Computed values

Hf3As2 (C2/m) by PBEsol → average nearest-neighbor distance around Hf (CN = 8) 2.879 angstrom